Computed values

Pb2HgS2I2 (C2/m, #12); HISS; theoretical band gap 3.27 eV